When heavily phosphorus-doped Si3Ge (P-4m2, doping concentration 2.5 × 10²⁰ cm⁻³, 0.694% of the Si sublattice) (ordered alloy, periodic array of neutral dopants, site beside 4 Si, at the undoped r2SCAN lattice, site symmetry -42m, no spin-orbit coupling) is calculated with r²SCAN (remark: the same calculation in HSE06 missed its lab check; another form is close in energy, and other methods may prefer it), the calculated band-gap change ΔEg for jellium electron doping of the pure host to the same carrier concentration is 0.000 eV.

We ran r²SCAN+rVV10//rev-vdW-DF2 on Ru(OH)* dissociation to RuO* + H* at the (0001) surface of ruthenium (remark: this method puts whole depositions too far uphill) and found that its surface reaction energy ΔE, each adsorbate in its own cell is 0.12 eV.

When one germanium atom incorporated at the ruthenium lattice site 2.2 Å below the ruthenium/silicon-terminated (110) surface of RuSi with the CsCl-type structure is calculated with RPBE on rescaled rev-vdW-DF2 geometries (remark: the same calculation in rev-vdW-DF2 missed its lab check on pure metals; metastable, as a structure with a displaced host atom lies lower), the substitution energy of Ge for Ru relative to bulk Ge and bulk Ru is 3.17 eV and the E_segr from a like site at 4.2 Å depth to this site (negative if exothermic) is -0.86 eV.

We ran CCSD(T)//ωB97X-D3(BJ) on the gas-phase electron-impact dissociative ionization WH3 + e⁻ → H⁺ + WH2 + 2e⁻ (remark: not checked against measurements) and found that its thermodynamic energy threshold E_thr at 0 K is 16.47 eV.

When the reaction O-H* + Ru(tmm)(CO)3 → O-Ru(CO)3(tmm·H)* (Ru(tmm)(CO)3 = tricarbonyl(trimethylenemethane)ruthenium) at a full inhibitor layer of (dimethylamino)trimethylsilane (bound by SiMe3(NMe2) + H* → SiC3H9* + C2H7N; 3.0 per nm²) on hydroxylated m-ZrO2(-111) with 4.5 × 10¹⁴ bridging OH/cm² (simulation cell cross-section 1.33 nm²) is calculated with rev-vdW-DF2//r²SCAN+rVV10 (remark: not checked against measurements; from a constrained structure, not a true saddle), the transition-state energy referenced to the reactants at infinite separation is 3.96 eV, the activation energy Ea referenced to the adsorbed state is 4.35 eV and the shift of the transition-state energy by the inhibitor, inhibited less uninhibited surface, each at its best site is 3.57 eV.

When an O atom (of a hydroxyl; neighbours Ga at 2.02 Å (which has 5 O), Ga at 2.08 Å (4 O), Zn at 2.10 Å (5 O); H at 0.971 Å; 0.97 Å from the defect) at an O vacancy holding two H (charge +2; as one H on metal and a hydroxyl; the missing O was bonded to 1 In and 2 Ga; nearest metals Ga at 1.9 Å, Ga at 2.1 Å, In at 2.3 Å, Zn at 2.9 Å and Zn at 3.1 Å) in non-crystalline InGaZnO4 is calculated with r²SCAN (remark: such values missed their lab check; a learned potential made the glass; includes a lasting rearrangement of the glass), the ¹⁷O quadrupolar coupling constant C_Q is -6.02 MHz and the η (EFG) is 0.29.

When the gas-phase ion-pair formation e⁻ + NbO(OMe)2 → NbO(OMe)⁺ + OCH3⁻ + e⁻ is calculated with PBE0-D3(BJ)//ωB97X-D3(BJ) (remark: not checked against measurements), the thermodynamic energy threshold E_thr at 0 K is 10.31 eV.

We ran ωB97X-D3(BJ) on the transition state for the gas-phase ligand-exchange reaction BCl3 + SiH(CH3)3 → BHCl2 + SiCl(CH3)3 (via the spin-singlet route) and found that its imaginary-mode wavenumber (magnitude) is 196 1/cm and its Hirshfeld partial charge summed over the first reactant's atoms is -0.27 e.

We ran ωB97M-V//ωB97X-D3(BJ) on the gas-phase ion-pair formation e⁻ + SiCl3(OSiMe3) → SiCl2(OSiMe3)⁺ + Cl⁻ + e⁻ (remark: not checked against measurements) and found that its thermodynamic energy threshold E_thr at 0 K is 8.17 eV.

We ran r²SCAN with half a core hole on an O atom (neighbours Zn at 2.02 Å (which has 5 O), In at 2.09 Å (4 O), In at 2.32 Å (5 O), In at 2.33 Å (5 O); 2.53 Å from the defect) at an O vacancy (charge +2; the missing O was bonded to 1 In, 1 Ga and 1 Zn; nearest metals Zn at 2.1 Å, Ga at 2.4 Å, In at 2.5 Å, In at 3.0 Å and Zn at 3.0 Å) in amorphous In-Ga-Zn oxide (In:Ga:Zn = 4:2:3) (1 eV broadening, energy scale calibrated to ZnO's measured peak) (remark: not checked against measurements; a learned potential made the glass) and found that its O K-edge XANES peak height (absolute cross section, peak 1 of 4) is 1.12 Mb, its peak absorption cross section at the oxygen K edge (2nd peak out of 4) is 0.87 Mb, its O K-edge XANES peak cross-section (peak 3 of 4) is 0.58 Mb and its absolute height of the 4th of 4 oxygen K-edge XAS peaks is 0.51 Mb.

We ran r²SCAN on an O atom (bonded to 5 Zn; to 4 Zn without the defect; 2.77 Å from the defect) at interstitial H (charge -1; as H on metal; nearest metals Zn at 1.6 Å, Zn at 2.0 Å, Zn at 2.5 Å, Zn at 2.7 Å and Zn at 3.1 Å) in amorphous InGaZnO_x (In/Ga/Zn molar ratio 1/1/4) (remark: such values missed their lab check; a learned potential made the glass; usually not the lowest form at this charge) and found that its ¹⁷O quadrupolar coupling constant C_Q is 3.56 MHz and its η (EFG) is 0.18.

When an O atom (bonded to 2 In and 2 Zn; 3.84 Å from the defect) at interstitial H (charge -1; as a hydroxyl; nearest metals Ga at 2.5 Å, In at 2.6 Å, In at 2.7 Å, Ga at 2.8 Å and In at 3.1 Å) in amorphous InGaZnO_x (In/Ga/Zn molar ratio 4/1/1) is calculated with LAK on r²SCAN geometries (remark: such values missed their lab check; a learned potential made the glass; metals trap two of the electrons, and in HSE06 such forms are almost never as stable as charge +1; includes a lasting rearrangement of the glass), the ¹⁷O quadrupolar coupling constant C_Q is 3.16 MHz.